La8RhGe5 (space group I-4), neutral Rh-on-La antisite (9-fold site), 28-atom cell / r2SCAN meta-GGA / mean outward shift of the defect site's first shell of neighbours -0.121 Å / largest shift of a host atom 0.805 Å
tetragonal RuGa (space group P4/mmm), neutral missing Ru atom, (001)-oriented, in-plane biaxial strain of -1.5%, supercell size 32 atoms / GGA-PBEsol / mean outward shift of the defect site's first shell of neighbours -0.030 Å / largest shift of a host atom 0.031 Å
monoclinic La3Y2ScTe6 (space group C2/m), neutral missing Te atom (next to 3 La, 1 Sc and 2 Y), cell size N_atoms = 36 / r2SCAN meta-GGA / mean outward shift of the defect site's first shell of neighbours -0.072 Å / largest shift of a host atom 0.136 Å
monoclinic lead zirconate titanate 50/50 (Pb2ZrTiO6) (space group Cm), neutral missing Zr atom, cell size N_atoms = 40 / HSE06 hybrid DFT / mean outward shift of the defect site's first shell of neighbours 0.161 Å / largest shift of a host atom 1.034 Å
LaNiGeN (space group P4/nmm), neutral Ni-on-Ge antisite, 32-atom cell / r2SCAN meta-GGA (remark: doubtful: the result may have an error that comes from the set-up or the analysis) / mean outward shift of the defect site's first shell of neighbours 0.033 Å
tetragonal RbMgBi (space group P4/nmm), neutral missing Bi atom, cell size N_atoms = 24 / r2SCAN meta-GGA / mean outward shift of the defect site's first shell of neighbours -0.086 Å / largest shift of a host atom 0.093 Å
Mg14InBi (space group P-6m2), neutral Mg vacancy (next to 2 In and 10 Mg), 48-atom cell / r2SCAN meta-GGA / mean outward shift of the defect site's first shell of neighbours -0.035 Å / largest shift of a host atom 0.085 Å
tetragonal Ti8Ru3Pd (space group P4/mmm), neutral Ti antisite on the Ru site (site 1 of 2), cell size N_atoms = 48 / r2SCAN meta-GGA / mean outward shift of the defect site's first shell of neighbours 0.057 Å / largest shift of a host atom 0.059 Å
triclinic Cs2SnHg2Te4 (space group P-1), neutral Hg antisite on the Sn site, cell size N_atoms = 36 / GGA-PBEsol / mean outward shift of the defect site's first shell of neighbours 0.013 Å / largest shift of a host atom 0.921 Å
NpAsSe (space group P4/nmm), neutral Se vacancy, 24-atom cell / GGA-PBEsol / mean outward shift of the defect site's first shell of neighbours 0.019 Å / largest shift of a host atom 0.094 Å
tetragonal TaW2Mo3 (space group P4/mmm), neutral missing W atom, cell size N_atoms = 24 / r2SCAN meta-GGA / mean outward shift of the defect site's first shell of neighbours -0.019 Å / largest shift of a host atom 0.032 Å
Ca2MnRh3 (space group R-3m), neutral Mn vacancy, 36-atom cell / GGA-PBEsol / mean outward shift of the defect site's first shell of neighbours 0.059 Å / largest shift of a host atom 0.113 Å
tetragonal AgCu2Zn3 (space group P4/mmm), neutral Ag antisite on the Zn site (14-fold site), cell size N_atoms = 24 / r2SCAN meta-GGA / mean outward shift of the defect site's first shell of neighbours 0.048 Å / largest shift of a host atom 0.090 Å
trigonal GeSi11 (space group P31m), neutral missing Si atom (site 1 of 5), cell size N_atoms = 36 / r2SCAN meta-GGA / mean outward shift of the defect site's first shell of neighbours -0.104 Å / largest shift of a host atom 0.259 Å
Y6Al2N (space group Fm-3m), neutral N vacancy, 36-atom cell / r2SCAN meta-GGA / mean outward shift of the defect site's first shell of neighbours 0.022 Å / largest shift of a host atom 0.022 Å
rhombohedral Ga3Al4P6Sb (space group R3m), neutral Sb antisite on the P site (site 4 of 6), cell size N_atoms = 42 / r2SCAN meta-GGA / mean outward shift of the defect site's first shell of neighbours 0.188 Å / largest shift of a host atom 0.193 Å
La2GaSb4 (space group P-4m2), neutral Ga-on-La antisite, 28-atom cell / r2SCAN meta-GGA / mean outward shift of the defect site's first shell of neighbours -0.024 Å / largest shift of a host atom 0.127 Å
trigonal YSc3C2S2 (space group P3m1), neutral missing C atom (next to 3 Sc and 3 Y), cell size N_atoms = 32 / r2SCAN meta-GGA / mean outward shift of the defect site's first shell of neighbours 0.095 Å / largest shift of a host atom 0.130 Å
tetragonal YbBi2O4Br (space group P4/mmm), neutral Bi antisite on the Yb site, cell size N_atoms = 32 / r2SCAN meta-GGA / mean outward shift of the defect site's first shell of neighbours -0.109 Å / largest shift of a host atom 0.109 Å
monoclinic CdSnZnO3 (space group P2_1/m), neutral Cd antisite on the Sn site, cell size N_atoms = 24 / r²SCAN+D3(BJ) / mean outward shift of the defect site's first shell of neighbours 0.138 Å / largest shift of a host atom 0.467 Å
orthorhombic Cd2SSe (space group Pmm2), neutral missing Cd atom (next to 4 Se), cell size N_atoms = 24 / GGA-PBEsol / mean outward shift of the defect site's first shell of neighbours -0.253 Å / largest shift of a host atom 0.318 Å
SnSiGe2 (space group P3m1), neutral Ge vacancy (next to 1 Si and 3 Sn), 32-atom cell / GGA-PBEsol / mean outward shift of the defect site's first shell of neighbours -0.487 Å / largest shift of a host atom 0.536 Å
tetragonal LaMnFeSi2 (space group I-4m2), neutral Fe antisite on the Si site, cell size N_atoms = 25 / r2SCAN meta-GGA / mean outward shift of the defect site's first shell of neighbours -0.036 Å / largest shift of a host atom 0.079 Å
half-Heusler HfRhAs (space group F-43m), neutral Rh vacancy, 24-atom cell / r2SCAN meta-GGA / mean outward shift of the defect site's first shell of neighbours -0.111 Å / largest shift of a host atom 0.181 Å
SrMg2AuGa (space group I4mm), neutral Mg-on-Ga antisite, 25-atom cell / r2SCAN meta-GGA / mean outward shift of the defect site's first shell of neighbours 0.106 Å / largest shift of a host atom 0.166 Å
orthorhombic Nb6Mn5Ru (space group Immm), neutral missing Nb atom (next to 6 Mn, 6 Nb and 2 Ru), cell size N_atoms = 24 / r2SCAN meta-GGA / mean outward shift of the defect site's first shell of neighbours -0.005 Å / largest shift of a host atom 0.132 Å
monoclinic CaP4 (space group P2_1/c), neutral missing P atom (4-fold site), cell size N_atoms = 30 / HSE06 hybrid DFT / mean outward shift of the defect site's first shell of neighbours -0.122 Å / largest shift of a host atom 0.460 Å
rhombohedral Cd3ZnSe2Te2 (space group R3m), neutral missing Cd atom (next to 3 Se and 1 Te), cell size N_atoms = 32 / r2SCAN meta-GGA / mean outward shift of the defect site's first shell of neighbours -0.149 Å / largest shift of a host atom 0.197 Å
VSiSb (space group P4/nmm), neutral Si-on-Sb antisite, 24-atom cell / r2SCAN meta-GGA / mean outward shift of the defect site's first shell of neighbours -0.031 Å / largest shift of a host atom 0.075 Å
CsSrF3 (space group P4/mbm), neutral Cs-on-Sr antisite, 40-atom cell / r2SCAN meta-GGA / mean outward shift of the defect site's first shell of neighbours 0.185 Å / largest shift of a host atom 1.016 Å
hexagonal calcium difluoride (CaF2) (space group P-62m), neutral missing Ca atom (site 2 of 2), cell size N_atoms = 27 / r2SCAN meta-GGA / mean outward shift of the defect site's first shell of neighbours 0.157 Å / largest shift of a host atom 1.390 Å
CrNi14Ga (space group P4/mmm), neutral Ni vacancy (site 3 of 5), 32-atom cell / r2SCAN meta-GGA / mean outward shift of the defect site's first shell of neighbours -0.028 Å / largest shift of a host atom 0.032 Å